First-principles data

With DFT (PBEsol), we obtain for W3MnC4 (P-6m2) a formation energy of -0.09 eV/atom.
With r2SCAN+U, we obtain for rhombohedral Cu1 Lu1 O3 (R3c, No. 161) a formation energy of -2.19 eV/atom.
With r2SCAN+U+rVV10, we obtain for tetragonal Cu4 O5 Pt1 (P42/m, No. 84) a density of 7.89 g/cm³.
With r2SCAN+rVV10, we obtain for CaPbTe2 (R-3m) (no spin) a bulk modulus of 43 GPa.
With r2SCAN+U, we obtain for rhombohedral Fe3 Na1 O9 Pt2 (R-3c, No. 167) a formation energy of -1.31 eV/atom.
Calculations on orthorhombic As1 Ir1 Zr1 (Pnma, No. 62) with r2SCAN+rVV10 yield a formation energy of -1.00 eV/atom.
With HSE06 hybrid DFT, we obtain for hexagonal ordered Hf0.5Zr0.5O (P-6, No. 174) a theoretical band gap of 0.00 eV.
With r2SCAN meta-GGA, we obtain for a (20-21)-oriented trigonal O6 Tl2 W1 surface (P321, No. 150) a surface energy of 0.80 J/m2.
Calculations on rhombohedral GeSe with optB86b-vdW yield a density of 5.47 g/cm³ and an energy above competing phases of -92 meV/atom. Experiment gives GeSe (Pnma) a density of 5.6 g/cm³.
With r2SCAN+U, we obtain for Ca2VO3 (P-3m1) a shear modulus of 93 GPa and a Young's modulus of 227 GPa.
With r2SCAN+rVV10, we obtain for CuPdTe3 (P21/m) a density of 7.48 g/cm³, an energy above competing phases of 29 meV/atom, a cohesive energy of 3.43 eV/atom and a states at Fermi level of 0.41 per eV per atom.
Calculations on a (110)-oriented cubic Co2 In1 Ti1 surface (Fm-3m, No. 225) with r2SCAN meta-GGA yield a work function of 4.53 eV.
Calculations on CaHfGe2 (P21/m) with r2SCAN meta-GGA yield a volume of 21.6 Å³/atom.
With HSE06 hybrid DFT, we obtain for cubic B3 N6 Ra4 Rb1 (Im-3m, No. 229) a theoretical least direct gap of 3.41 eV.
With r2SCAN meta-GGA, we obtain for CaBi2SnO8 (P2) a magnetic moment of 0.00 μB/atom.
Calculations on monoclinic As5 Mo1 Ti2 (C2/m, No. 12) with r2SCAN+rVV10 yield a theoretical band gap of 0.00 eV.
Calculations on InMo3S3 (P63/m) with HSE06 hybrid DFT yield a theoretical band gap of 0.00 eV.
With r2SCAN+rVV10, we obtain for orthorhombic Bi2 Ir1 O5 (Immm, No. 71) a largest atomic moment of 0.28 μB, a magnetisation of 0.00 T, a size of the spin polarisation at Fermi level of 0.00 % and a lead of parallel spins over the best other order of -11 meV per magnetic atom.
Calculations on orthorhombic Ni1 P2 S4 Ti5 (Pmma, No. 51) with DFT (PBEsol) yield a density of 4.44 g/cm³, an energy above competing phases of 92 meV/atom and a states at Fermi level of 0.60 per eV per atom.
With r2SCAN meta-GGA, we obtain for CaAl2HfO6 (Pmn21) a magnetic moment of 0.00 μB/atom.
With r2SCAN meta-GGA, we obtain for orthorhombic B2 Mo7 (Pmmm, No. 47) a magnetic moment of 0.00 μB/atom.
Calculations on monoclinic Cl1 O4 P1 Sn1 (C2/c, No. 15) with r2SCAN meta-GGA yield a bulk modulus of 79 GPa.
With r2SCAN meta-GGA, we obtain for TiMoSi2 (P4/nmm) a magnetic moment of 0.00 μB/atom.
With r2SCAN meta-GGA, we obtain for cubic Ti1 V1 Zn6 (Fm-3m, No. 225) a formation energy of -0.16 eV/atom.
Calculations on LaGaWO6 (R3) with r2SCAN meta-GGA yield a density of 7.14 g/cm³, an energy above competing phases of 131 meV/atom and a cohesive energy of 6.17 eV/atom.
Calculations on monoclinic Mo1 N5 Ti3 (C2/m, No. 12) with r2SCAN meta-GGA yield a volume of 10.2 Å³/atom.
With r2SCAN meta-GGA, we obtain for CsAgF4 (I4/mcm) a magnetic moment of 0.00 μB/atom.
With r2SCAN+rVV10, we obtain for SnC (P-1) a magnetic moment of 0.00 μB/atom.
Calculations on monoclinic Fe1 Ga2 O6 Ti6 (C2/m, No. 12) with r2SCAN meta-GGA yield a largest atomic moment of 3.07 μB, a magnetisation of 0.00 T, a size of the spin polarisation at Fermi level of 0.00 % and a lead of parallel spins over the best other order of -35 meV per magnetic atom.
With r2SCAN meta-GGA, we obtain for tetragonal Ag1 Cr1 In8 (P4/nmm, No. 129) a formation energy of 0.02 eV/atom.
Calculations on Ba2NiAs2 (C2/m) with r2SCAN meta-GGA yield a density of 5.90 g/cm³, an energy above competing phases of 116 meV/atom, a cohesive energy of 3.85 eV/atom and a states at Fermi level of 0.47 per eV per atom.
With r2SCAN+U+rVV10, we obtain for YFeAsO6 (P1) a formation energy of -2.22 eV/atom.